DFT results

DFT-r2SCAN predicts that monoclinic Pd6PtCu5 (space group P2/m) has a bare plasma frequency ω_pl of 4.41 eV, a square root of the mean-square Fermi velocity of 3.96 ×10⁵ m/s, a ρλ of 11.8 ×10⁻¹⁶ Ω m², a lowest plasma frequency ω_p of 3.47 eV, an ω_p,max of 5.11 eV and a resistivity scaling figure of merit ρλ for the best axis of 8.89 ×10⁻¹⁶ Ω m².

DFT-r2SCAN predicts that Sc5O6 (space group C2/m) has a bare plasma frequency ω_pl of 4.50 eV, a square root of the mean-square Fermi velocity of 5.03 ×10⁵ m/s, a ρλ of 12.7 ×10⁻¹⁶ Ω m², a lowest plasma frequency ω_p of 4.01 eV, an ω_p,max of 5.00 eV and a resistivity scaling figure of merit ρλ for the best axis of 10.3 ×10⁻¹⁶ Ω m².